Calculated properties

CuInSeS [C2], P1 configuration, 50% heteroatomic pairs / HISS (remark: doubtful: it includes the strain energy of another functional's geometry) / relative energy vs. Cc ordering 86.94 meV per atom